Fe8Co2Pd4CuNi (I4/mmm)
functional: r²SCAN
remark: doubtful: it includes the strain energy of another functional's geometry
alloy formation enthalpy from the P4/mmm parent compounds Fe₄CoPd₂Ni and Fe₄CoPd₂Cu: -2.065 meV atom⁻¹